Calculated properties

crystal & symmetry & system & theory & remark & result \\
\hline
AlCTi$_2$ & P6$_3$/mmc & MAX phase, tensile loading along [0001] under uniaxial-stress conditions & r2SCAN & - & volumetric strain at a tensile strain of 1% 0.7 %; volumetric strain at a tensile strain of 2.5% 1.8 %; volumetric strain at a tensile strain of 5% 3.7 %; volumetric strain at a tensile strain of 7.5% 5.5 %; volumetric strain at a tensile strain of 10% 7.3 %; volumetric strain at a tensile strain of 12.5% 8.9 % \\
B1 magnesium monoxide & - & complex formed by Li incorporated on the Mg sublattice and N incorporated on the O sublattice (LiMg–NO), lowest-energy structure taken separately for each charge & DD-r2SCAN & not checked against measurements & (3+/0) CTL above the VBM 2.09 eV; linear pressure coefficient of ε(+3/0) − E$_{VBM}$ -24 meV/GPa; ∂(E$_{CBM}$ − ε(+3/0))/∂P 89 meV/GPa \\
a shorted capacitor of polar (Pca21) ZrO2 (001) between W(110) electrodes & - & 8 cation planes thick, bcc W strained to fit the film, abrupt single-domain model, polarization counted from cubic fluorite, with 1/2 O added and 1/2 H added for each outermost cation at its top interface, polarized toward the top interface, planes counted from the interface that the polarization points away from & r2SCAN+rVV10 & not checked against measurements & electronic density of states D(E$_F$) in cation layer 7 0.0057 per eV per cation; electronic density of states D(E$_F$) in cation layer 8 0.079 per eV per cation \\
diamond-cubic germanium & Fd-3m & complex formed by substitutional Al and substitutional S (AlGe–SGe), at the measured lattice, charge 0, spin 1/2, about C3v symmetry, nucleus: Ge with 3 Ge at 2.45 to 2.46 Å and 1 S at 2.51 Å, with the most spin, mean of 3 alike & HSE06 & the cell is far too small for this state; sensitive to the k-mesh; the isotropic part lacks core polarization & ⁷³Ge hyperfine principal value A$_1$ (ordered by increasing magnitude) -44.4 MHz; germanium-73 hyperfine tensor eigenvalue with the middle absolute value -44.7 MHz; principal ⁷³Ge HFCC of greatest magnitude -62.6 MHz \\
(110) face of rutile SnO$_2$ without adsorbates & - & ligand transfer O* + COCl2 → O-COCl* + Cl*, which hands Cl to a top Sn atom (originally bonded to 5 O), lateral cell area of 1.29 nm² & r2SCAN+rVV10 & not checked against measurements; sensitive to the slab's thickness & E$_a$ from the initial state of the path 0.16 eV; apparent activation barrier relative to the separated reactants -0.91 eV; reverse activation energy 2.03 eV \\
HCOOH* dissociation into HCO* and OH* on O-precovered Ru(10-15) (8.9 O/nm²) & - & simulation cell of 1.35 nm² in the surface plane & r2SCAN+rVV10//rev-vdW-DF2 & not checked against measurements; the layer rearranges into a higher form than its reference, and a lower one may exist; the search may have missed a lower arrangement of the layer & ΔE of reaction with adsorbates at infinite separation 0.25 eV \\
non-crystalline SiOₓ of composition x = 1.75 (Si$_{40}$O$_{70}$ cell) & - & one N2 molecule, lowest-energy interstitial site of one cell, centre 3.39 Å from the nearest pristine host atom, shortest contact with the host N···O 3.22 Å & r2SCAN+rVV10 & not checked against measurements; the glass is a bond-switching model & solution energy (relative to the free gas, negative if bound) -0.31 eV; ZPE term in the dissolution energy 0.02 eV \\
MoO$_2$Br$_2$(ads) on Si-terminated t-MoSi$_2$(112) (H precoverage = 7.3 nm⁻²) & - & simulation cell of 1.24 nm² in the surface plane & optB88-vdW//rev-vdW-DF2 & the same calculation in rev-vdW-DF2 missed its lab check on clean surfaces; the surface itself rearranges; the layer rearranges into a higher form than its reference, and a lower one may exist & adsorption energy ΔE$_{ads}$ (exothermic negative) -2.91 eV \\
(11-20) 4H-SiC with a nitrided SiO$_2$ dielectric & - & Si atom (bonded to 4 C at 1.88 to 1.91 Å; 4.5 Å from the defect's centre; 6.8 Å into the 4H-SiC from the interface) at interstitial H (charge +1; 4.8 Å into the 4H-SiC from the interface) in a stack & r2SCAN ΔSCF on HSE06 geometries & atoms' shifts narrowly missed their lab check; one small model of the interface; the frozen core made Si's shifts 12% too large in test molecules & Si 2p core-level shift relative to the mean binding energy inside defect-free 4H-SiC 0.40 eV \\
cubic SrTiO$_3$ (Pm-3m) containing 2.1×10²¹ cm⁻³ substitutional La on Sr sites (12.5% site fraction) & - & neutral dopants on a regular lattice, r2SCAN cell of the dopant-free crystal, SOC off & r2SCAN & not checked against measurements; forms that distort the whole host were lower & penetration of the Fermi level into the conduction band 0.219 eV \\
near-interfacial arsenic vacancy in the Al$_2$O$_3$/In$_{0.5}$Ga$_{0.5}$As(110) system & - & interface 1, upper (110) surface of In$_{0.5}$Ga$_{0.5}$As adjoining Al$_2$O$_3$: site 3.1 Å within In$_{0.5}$Ga$_{0.5}$As, bonded to 2 Ga + 2 In & TASK & one site in one model; one charge is only metastable; includes a wider rearrangement of the stack; not converged with the cell's size; the same calculation in HSE06 missed its lab check & ε(-1/-2) − E$_{VBM}$, In$_{0.5}$Ga$_{0.5}$As 1.01 eV; ε(-1/-3) − E$_{VBM}$, In$_{0.5}$Ga$_{0.5}$As 1.05 eV; ε(-2/-3) − E$_{VBM}$, In$_{0.5}$Ga$_{0.5}$As 1.10 eV \\
copper dialuminide (CuAl$_2$) & I4/mcm & random distribution of interstitial fluorine, defect-to-lattice-site ratio 6.2:100, frozen ions, orientationally averaged & PBEsol + Kubo-Greenwood & not checked against measurements & residual electrical resistivity 20.6 μΩ-cm; residual resistivity per unit defect concentration 3.3 μΩ cm per % of sites \\
clean Cu$_2$O(111) slab & - & Si atom (bonded to N and 3 C) of intact adsorbed SiMe3(NMe2), coverage 0.81 × 10¹⁴ cm⁻² & HSE06 ΔSCF on r2SCAN+rVV10 geometries & not checked against measurements; another termination may be more stable; the surface is metastable, as it has a lower form & Si 2p3/2 CLS (reference: Si bonded to N and 3 C in SiMe3(NMe2) vapor) 0.49 eV \\
lone Sb adatom on stepped Ir(111) at the B step (triangular microfacet) & - & - & transition-state theory on RPBE with r2SCAN+rVV10's prefactor & the same calculation in r2SCAN+rVV10 missed its lab check on barriers & intralayer hop rate per path on the terrace, 25 °C 1.9e+07 s⁻¹; intralayer hop rate per path on the terrace, 100 °C 2e+08 s⁻¹; intralayer hop rate per path on the terrace, 250 °C 2.9e+09 s⁻¹; intralayer hop rate per path on the terrace, 400 °C 1.3e+10 s⁻¹ \\
isolated Ir adatom on Ag(111) under 3% biaxial tensile strain & - & - & r2SCAN+rVV10 & functionals disagree on its spin & distance to the closest Ag atom at the energetically most favorable site 2.62 angstrom; vertical adatom height in the most favourable adsorption site, referenced to the clean surface's outermost atom 1.84 angstrom; Bader charge in the ground-state adsorption site -0.26 e; unsigned Hirshfeld spin moment of the adatom in its ground-state adsorption site 1.66 μB; hcp versus fcc hollow energy difference, hcp minus fcc 0.005 eV \\
Si3≡Si• dangling bond near the HfO$_2$/Si(001) interface & - & 0.6 Å into the Si from interface 1, the upper (001) face of Si against HfO2, total charge 0, reaction: Si• + HCl → Si-Cl + H & HISS & one path at one site in one model; the bonds that change differ from those named; the released atom ends up bonded, not free; not checked against measurements & formation energy of the initial state from the neutral dangling bond and gas-phase HCl 1.37 eV; relative energy of the transition state (zero: separated neutral dangling bond and HCl gas molecule) 1.49 eV; energy change from the isolated neutral dangling bond and gaseous HCl to the final state -0.21 eV \\
gaseous IrCp(C4H6) & - & name: (butadiene)(cyclopentadienyl)iridium & G0W0@ωB97X-D3(BJ)//ωB97X-D3(BJ) & not checked against measurements & vertical ionization energy from occupied level 19 (counted from the HOMO, degenerate levels as one) 20.3 eV; vertical ionization energy from occupied level 20 (counted from the HOMO, degenerate levels as one) 22.6 eV; vertical ionization energy from occupied level 21 (counted from the HOMO, degenerate levels as one) 25.4 eV; vertical ionization energy from occupied level 22 (counted from the HOMO, degenerate levels as one) 27.3 eV \\
Li/V co-doped rocksalt AlN with 12.5% Li and 12.5% V on the cation sites & - & fully relaxed Al$_{36}$Li$_6$V$_6$N$_{48}$ supercell, one special quasi-random structure & r2SCAN+rVV10 & - & cell volume divided by the number of cation sites 16.74 Å³ \\
unmodified AlN (10-10) surface & - & ordered monolayer of the thiol C11H25NS (R-SH → RS* + H*, R = 11-aminoundecyl, H* on a surface anion), packing density 2.59 molecules/nm², 2 per supercell & rev-vdW-DF2 & this kind of calculation missed its lab check & monolayer height, measured from the uncoated surface's highest atom to the molecules' highest atom with H omitted 8.9 angstrom \\
α-cristobalite SiO$_2$(101) surface with 4.9 single silanol groups per nm² & - & band of the Si-O stretch of OH bonded to Si (mixed with the motion of the slab's own bonds; 4 modes per cell) at the reacting site after the step O-HfCl3* + glycol → O-HfCl2(OCH2CH2OH)* + HCl (earlier: HfCl4 binds at O-H and loses Cl as HCl), lateral cell size 1.6 nm² & r2SCAN+rVV10 & not checked against measurements; the product may have lower forms & surface-normal component of the infrared intensity per cell 80 km/mol \\
TiTaN2 & I41/amd & Ga on Ti's site, an ordered alloy & PBEsol on r2SCAN geometries & not checked against measurements & solution energy of Ga relative to bulk Ga and bulk Ti 4.22 eV \\
gas-phase dissociative electron attachment e⁻ + Cu(dmae)2 → Cu(dmae) + dmae⁻ & - & dmae: 2-dimethylaminoethoxo & r2SCAN-D4//ωB97X-D3(BJ) & not checked against measurements & thermochemical threshold at 0 K 2.25 eV \\
amorphous In-Ga-Zn oxide (In:Ga:Zn = 2:1:2) & - & In atom (bonded to 6 O at 2.10 to 2.50 Å), defect-free, quenched sample 7 & HSE06 on r2SCAN geometries & such values missed their lab check, which had only other elements; a learned potential made the glass; the sign means little, as η is near 1 & indium-115 quadrupolar coupling C_Q 152 MHz \\
sphalerite zinc monoselenide & - & Zn vacancy defect (VZn), spin magnetic moments of 1 and 0 μB in charge states -1 and -2, respectively & HISS + one-dimensional multiphonon theory with HSE06 coupling & from an extrapolated curve; other routes probably dominate; such values missed their lab check badly, and real capture can be far faster & hole capture cross-section σ$_p$ at 300 K via direct multiphonon emission, defect charge q = -2 before capture 2.6e-15 cm² \\